| Crystal | Symmetry | System | Functional | Remark | Result | lab value |
|---|---|---|---|---|---|---|
| NiCu2Zn3 | P-3m1 | (10-10) facet, 7.1 Å thick film | PBEsol | - | surface energy per unit area 1.55 J m⁻² | - |
| SrAuP | I41md | (1 0 0) facet, 4.3 Å thick film | PBEsol | - | surface energy per unit area 0.88 J m⁻² | - |
| Ba2HfFeO6 | Fm-3m | neutral Hf-on-Ba antisite (HfBa), 30 atoms per supercell, pure elements as reference | PBEsol | doubtful: the cells may be in different spin or electronic states, so their differences needn't come from the stated change | formation enthalpy -0.14 eV | - |
| B4P3As | P3m1 | neutral P-on-B antisite (site 1 of 4), 32-atom cell | HSE06 | - | theoretical electronic gap between occupied and empty levels 0.000 eV | - |
| Ti2MnIn | P4/mmm | - | r²SCAN | - | volume per atom 15.9 Å³/atom | - |
| CaY3Bi4 | P2/c | (1 1 0) facet, 11.2 Å thick film | r²SCAN | - | surface energy per unit area 0.74 J m⁻² | - |
| MgYPt2 | P4/mmm | (1 1 0) facet, 7.3 Å thick film | TM | - | work function φ 3.83 eV | - |
| InSbSSe2 | P3m1 | - | revTPSS | - | conduction-band effective mass 0.17 m_e | - |
| Sr2ZnO3 | Pnma | - | EV93 | - | theoretical largest energy gap near the Fermi level 3.178 eV; theoretical electronic gap between occupied and empty levels 3.178 eV | - |
| Ga4AlP3As2 | R3m | Cd substituting for Ga (site 1 of 4), 1 in 16 | WC | doubtful: the moment doesn't fit the electron count, so bands are partly filled on this k-mesh | theoretical largest energy gap near the Fermi level 0.803 eV; theoretical electronic gap between occupied and empty levels 0.000 eV | - |
| Fe13Co2Ir | P4/mmm | - | PBEsol | - | net spin moment 2.21 Bohr magnetons per atom | - |
| In3PSb2 | Cm | (0 1 0) facet, 20.1 Å thick film | r²SCAN | - | electron affinity χ 4.19 eV | - |
| HfNb2CN2 | I4mm | (1 1 0) facet, 4.4 Å thick film | HSE06 | - | electronic density of states near the Fermi level (within about 0.2 eV) 0.337 states/eV per atom | - |
| LaYMg4Cd2 | P4/mmm | - | r2SCAN+D3(BJ) | - | theoretical bandgap 0.00 eV | - |
| SiO2 (silicon dioxide) | Ibam | Ge dopant on a Si site (GeSi) (site 1 of 2), on 1 of 18 sublattice sites | HSE06 | - | theoretical largest energy gap near the Fermi level 7.393 eV; theoretical electronic gap between occupied and empty levels 7.393 eV | undoped SiO2 (amorphous, fused silica): band gap 9.0 eV (298 K) |
| Ag8Ga | I4/mmm | - | r²SCAN | - | a 8.638 Å; unit cell dimension c 4.128 Å | - |